First-principles data

According to scalar-relativistic PBE0, a neutral O atom interacting with a neutral Pd atom in vacuum (lowest-energy electronic solution found, vs. two non-interacting atoms) (remark: not checked against measurements) has an interaction energy (1.1 Å apart) of 24.36 eV, an interaction energy (1.2 Å apart) of 12.97 eV, an interaction energy (1.3 Å apart) of 6.050 eV, an interaction energy (1.4 Å apart) of 1.946 eV, an interaction energy (1.5 Å apart) of -0.398 eV and an interaction energy (1.6 Å apart) of -1.648 eV.
At the scalar-relativistic MP2 level, an isolated pair of neutral Ne and Cs atoms (lowest electronic state found, relative to the separate atoms) (remark: not checked against measurements) shows an interaction energy (1.2 Å apart) of 42.74 eV, an interaction energy (1.3 Å apart) of 30.04 eV, an interaction energy (1.4 Å apart) of 21.55 eV, an interaction energy (1.5 Å apart) of 15.59 eV, an interaction energy (1.6 Å apart) of 11.26 eV and an interaction energy (1.8 Å apart) of 5.759 eV.